Calculated properties

| Crystal | System | Theory | Remark | Result |
|---|---|---|---|---|
| CH3NC(CH3)(O)NCH3(a) → CH3NC(CH3)O(a) + CH3N(a) on the iridium (111) surface | - | harmonic transition-state theory on rev-vdW-DF2 | this method missed its lab check on barriers | log10 of the forward rate constant in s⁻¹ at 200 °C 10.1; log10 of the forward rate constant in s⁻¹ at 300 °C 10.7; log10 of the forward rate constant in s⁻¹ at 400 °C 11.1; log10 of the reverse rate constant in s⁻¹ at 300 °C, per site at unit coverages -5.2 |
| Si2H6* → 2 SiH3* on F-precovered Mo(110) (7.1 F/nm²) | cell cross-section 1.12 nm^2 | harmonic transition-state theory on rev-vdW-DF2 | this method missed its lab check on clean surfaces' barriers; the layer rearranges into a higher form than its reference, and a lower one may exist; an adsorbate has partly split; an adsorbed state may be short-lived; it may split as it lands; further bonds break past the saddle | log10 of the forward rate constant in s⁻¹ at 200 °C 10.1; log10 of the forward rate constant in s⁻¹ at 300 °C 10.6; log10 of the forward rate constant in s⁻¹ at 400 °C 10.9 |
| the reaction BHN(C(CH3)(NCH3))(CH3)* → Me-amd* + BH* on Ru(0001) | Me-amd: N,N'-dimethylacetamidinate | harmonic transition-state theory on r²SCAN+rVV10//rev-vdW-DF2 | the same calculation in rev-vdW-DF2 missed its lab check on barriers | log10 of the forward rate constant in s⁻¹ at 200 °C 2.3; log10 of the forward rate constant in s⁻¹ at 300 °C 4.4; log10 of the forward rate constant in s⁻¹ at 400 °C 6.0; log10 of the reverse rate constant in s⁻¹ at 300 °C, per site at unit coverages 7.9 |
| the reaction CH3C(O)CHCCH2* → CH3C(CH)O* + CH2C* on Si-terminated NiSi2(111) | - | harmonic transition-state theory on r²SCAN+rVV10//rev-vdW-DF2 | the same calculation in rev-vdW-DF2 missed its lab check on barriers | log10 of the forward rate constant in s⁻¹ at 200 °C -2.6; log10 of the forward rate constant in s⁻¹ at 300 °C 0.2; log10 of the forward rate constant in s⁻¹ at 400 °C 2.1; log10 of the reverse rate constant in s⁻¹ at 300 °C, per site at unit coverages 6.3; common logarithm of the reaction probability per molecule striking the surface from the gas at 300 °C 0.0 |
| the reaction Rh(EtCp)(chd)* → Rh(chd)* + (EtCp)* on Rh(211) | chd: 1,3-cyclohexadiene | harmonic transition-state theory on RPBE//rev-vdW-DF2 | DFT didn't follow the whole path; the saddle is mainly another motion than the bond's breaking | log10 of the forward rate constant in s⁻¹ at 200 °C 12.6; log10 of the forward rate constant in s⁻¹ at 300 °C 12.7; log10 of the forward rate constant in s⁻¹ at 400 °C 12.8; log10 of the reverse rate constant in s⁻¹ at 300 °C, per site at unit coverages -3.9; common logarithm of the reaction probability per molecule striking the surface from the gas at 300 °C -1.4 |
| dissociation of adsorbed Mo(NH)Cl into adsorbed MoNCl and H on Mo/N-terminated β-Mo2N(001) | - | harmonic transition-state theory on r²SCAN+rVV10//rev-vdW-DF2 | the same calculation in rev-vdW-DF2 missed its lab check on barriers | log10 of the forward rate constant in s⁻¹ at 200 °C 2.5; log10 of the forward rate constant in s⁻¹ at 300 °C 4.4; log10 of the forward rate constant in s⁻¹ at 400 °C 5.7; log10 of the reverse rate constant in s⁻¹ at 300 °C, per site at unit coverages 3.5 |
| the reaction CCCCC* → CCCC* + C* on Co/Si-terminated CoSi(100) | - | harmonic transition-state theory on rev-vdW-DF2 | this method missed its lab check on barriers; the saddle has no imaginary mode on a rigid slab; the barrier may be too low, as DFT didn't follow the whole path | log10 of the forward rate constant in s⁻¹ at 200 °C -2.3; log10 of the forward rate constant in s⁻¹ at 300 °C 0.3; log10 of the forward rate constant in s⁻¹ at 400 °C 2.2 |